First-principles data

crystal & case & theory & remark & result \\
\hline
gaseous MoH(CO)2⁺ & triplet, cation of: dicarbonylhydridomolybdenum & ωB97M-V//ωB97X-D3(BJ) & a ground state's spin is unsure & E$_{el}$(quintet) − E$_{el}$(triplet) 0.04 eV \\
amorphous InGaZnO4 of low density (5.24 g/cm³) & In atom (neighbours O at 2.01, 2.02, 2.11 and 2.12 Å; nearest metal Ga at 3.24 Å; 2.64 Å from the defect) at interstitial H (charge +1; as a hydroxyl; nearest metals Zn at 2.4 Å, In at 2.6 Å, In at 2.9 Å, In at 3.1 Å and Ga at 3.2 Å) & r2SCAN ΔSCF & not checked against measurements; a learned potential made the glass; without the cell's charged background, about 0.2 eV higher per unit of positive charge & In 3d chemical shift in binding energy, referenced to the average of all In sites in the defect-free film 0.65 eV \\
an isolated pair of neutral Se and Sn atoms & lowest electronic state found, relative to the separate atoms & scalar-relativistic PBE0 & not checked against measurements & two-body interaction energy at 0.3 Å separation 10169.2 eV; two-body interaction energy at 0.35 Å separation 6883.4 eV; two-body interaction energy at 0.4 Å separation 4872.1 eV; two-body interaction energy at 0.45 Å separation 3430.2 eV; two-body interaction energy at 0.5 Å separation 2467.6 eV; two-body interaction energy at 0.6 Å separation 1387.5 eV \\
SiO$_{2}$-covered Si(111) (model #2) & Si atom (bonded to 4 Si at 2.35 to 2.36 Å; 8.6 Å into the Si from the interface) in a stack & HSE06 ΔSCF & atoms' shifts narrowly missed their lab check; one small model of the interface; the frozen core made Si's shifts 12% too large in test molecules & core-level shift (CLS) of Si 2p from its mean binding energy at interior sites of the silicon layer 0.00 eV \\
chd adsorbed on Si/Ti-terminated C54-TiSi2(131) (axes a < b < c) & chd: 1,3-cyclohexadiene & optB88-vdW//rev-vdW-DF2 & the same calculation in rev-vdW-DF2 missed its lab check & E$_{ads}$ (negative if bound) -1.79 eV; E$_{f}$ (vs. CH$_{4}$(g), H$_{2}$(g)) 4.71 eV \\
the aqueous cleavage of the In-O bond of [In(OH)3-OSi(OH)3]⁻ (a cluster model of a silicate of In) by H3PO4 & 3 further explicit waters, etchant at 1 mol/L, a path on which the metal first binds the new group & ωB97M-V/SMD//B3LYP-D4 & this method missed its lab check; the metal has fewer neighbors than in many solids, so may react far more easily than its film; the metal may hold too few waters; ωB97M-V's barriers on metals are below measured ones; forms with a further bridge, which can be much lower, were left out & in vacuo electronic energy contribution to the free energy of activation at 25 °C 104.9 kJ/mol; continuum solvation contribution to ΔG‡ at 25 °C -66.0 kJ/mol; zero-point energy contribution to the Gibbs free energy of activation at 25 °C -2.7 kJ/mol; finite-temperature enthalpy correction to the Gibbs free energy barrier (without ZPVE) at 25 °C -2.9 kJ/mol; entropic contribution (−TΔS‡) to the Gibbs free energy of activation at 25 °C 5.6 kJ/mol \\
methylated amorphous SiO$_{2}$ with 2.8 Si-CH$_{3}$/nm² and 1.4 OH/nm² (model of SiOCH) & reaction C4H12NSi* + NH3 → C4H14N2Si + H* at a full inhibitor layer of bis(dimethylamino)dimethylsilane (bound by SiMe2(NMe2)2 + H* → SiC4H12N* + C2H7N; 0.7 per nm²), surface cell area 1.45 nm², p = 10 Pa & transition-state theory on r2SCAN+rVV10 & this method missed its lab check on layers' densities and losses; one patch of a glass that a learned potential made; the slab may have a lower form & lg(r$_{net}$ / s⁻¹) per site, competing pathways excluded, T = 150 °C -14.5; lg(r$_{net}$ / s⁻¹) per site, competing pathways excluded, T = 250 °C -11.7; lg(r$_{net}$ / s⁻¹) per site, competing pathways excluded, T = 350 °C -9.8; lg(r$_{net}$ / s⁻¹) per site, competing pathways excluded, T = 450 °C -8.4 \\
phosphorus–rhodium neutral-atom pair in isolation & lowest-lying state found, central collision (b = 0), energy in the centre-of-mass frame & scalar-relativistic LDA & not checked against measurements & classical turning point at 1000 eV 0.537 Å; classical turning point at 3000 eV 0.3663 Å \\
gaseous AlMe(CF3) & name: methyl(trifluoromethyl)aluminium & ωB97M-V without VV10//ωB97X-D3(BJ) & not checked against measurements & mean static electronic polarizability ⟨α⟩ 9.82 Å³ \\
rutile-structured TiO$_{2}$ with 1 magnesium substituted for titanium and 1 missing oxygen atom per 8 formula units & most stable candidate in the search, 0% biaxially strained (110) layer with monoclinic Cm symmetry & DFT (LDA) & not checked against measurements; for one orientation of the dopants & energy cost of straining the stress-free cell 0.0 meV per formula unit; in-plane stress (σ$_{xx}$ + σ$_{yy}$)/2 (tensile positive) 0.0 GPa \\
amorphous Al$_{2}$O$_{3}$ with 7.2 OH/nm² & 1,3-diisopropylimidazol-2-ylidene adsorbed, 2.22 nm² periodic slab model & transition-state theory on HSE06-D3(BJ)//r2SCAN+rVV10 & not checked against measurements; one patch of a glass that a learned potential made; the slab has a lower form & Arrhenius E$_{des}$ for intact molecular desorption at 250 °C 1.98 eV; lg(k$_{des}$/s⁻¹), molecular desorption, T = 150 °C -4.6; lg(k$_{des}$/s⁻¹), molecular desorption, T = 250 °C -0.1; lg(k$_{des}$/s⁻¹), molecular desorption, T = 350 °C 3.0; lg(k$_{des}$/s⁻¹), molecular desorption, T = 450 °C 5.2 \\
a-InGaZnO (In:Ga:Zn = 4:1:1) & O atom (bonded to 3 In and 1 Zn; 3.10 Å from the defect) at interstitial H (charge -1; as H on metal; nearest metals In at 1.9 Å, In at 2.2 Å, In at 2.5 Å, In at 2.6 Å and Zn at 3.2 Å) & HSE06 on r2SCAN geometries & such values missed their lab check; a learned potential made the glass; usually not the lowest form at this charge; includes a lasting rearrangement of the glass; the sign means little, as η is near 1 & C_Q(¹⁷O) -1.93 MHz \\
gas-phase reaction Cu(nacnac)(PMe3) → Cu(nacnac) + PMe3 & nacnac: N,N'-dimethyl-2,4-pentanediiminato & a collision-limit estimate on ωB97M(2)//PBE0-D3(BJ) & not checked against measurements & common logarithm of an upper bound on the high-pressure-limit rate constant in s⁻¹ at 200 °C 1.3; common logarithm of an upper bound on the high-pressure-limit rate constant in s⁻¹ at 300 °C 4.3; common logarithm of an upper bound on the high-pressure-limit rate constant in s⁻¹ at 400 °C 6.4 \\
4H-SiC & vacancy–hydrogen complex ($\mathrm{V_{Si}}$–$\mathrm{H_{i}}$), 4H, quasi-cubic Si site, q = -2, S = 1/2, approx. C1 symmetry & r2SCAN on HSE06 geometries & - & spin population summed over all C atoms 0.94 electrons; spin population summed over all H atoms 0.02 electrons; spin population summed over all Si atoms 0.04 electrons \\
single Mg atom inserted into an amorphous SiCN:H network with 39 at.% H & for q = 0, averaged over cells with only the lowest-energy site of each counted & r2SCAN+rVV10 on r2SCAN geometries & not checked against measurements; the glass is a bond-switching model & solution energy relative to bulk Mg -0.21 eV; formation energy with μ_Mg set to the energy of an isolated Mg atom -2.03 eV \\
F-terminated Si(100)-(2×1), one F per dimer atom & etch step F2(g) → F (on a further Si and a further Si) + F (on its neighbour Si), with the surface's Si-Si parted (the first reaction of F2 near the Ge-Si dimer bond of (*Si)2(*SiF)GeF; Ge in place of the reacting Si atom), in-plane supercell area: 1.18 nm2 & r2SCAN+rVV10 & - & zero-point correction to the activation barrier from the adsorbed state -0.02 eV; ΔZPE‡ (separated reactants → TS) 0.01 eV; ZPE correction to E$_{ads}$ before reaction 0.03 eV; ΔZPE of reaction (separated reactants → product) 0.05 eV \\